[r2SCAN+rVV10] 1T-SnSe2, at 600 K: cubic forces at classical thermal displacements percent of harmonic = 24, four phonon percent of heat carrying phonons scattering = 9, tunnelling percent of conductivity = 3
[DFT-r2SCAN] tetragonal TmBi2O4Cl in P4/mmm, #123, at 300 K: cubic forces at classical thermal displacements percent of harmonic = 15, four phonon percent of heat carrying phonons scattering = 7, tunnelling percent of conductivity = 4
[r2SCAN+rVV10] orthorhombic BaYCuTe2Se in Cmcm, #63: rms displacement along one axis at 0 K (Ba) = 0.041 Å, rms displacement along one axis at 0 K (Y) = 0.041 Å, rms displacement along one axis at 0 K (Cu) = 0.056 Å, rms displacement along one axis at 0 K (Te) = 0.039 Å, rms displacement along one axis at 0 K (Se) = 0.042 Å
[r2SCAN and r2SCAN+rVV10] tetragonal ordered AlSb0.5P0.5 in P-4m2, #115: largest Pockels coefficient = 1.08 pm/V, largest n3r = 28.6 pm/V, largest n3r over the permittivity along the field = 2.65 pm/V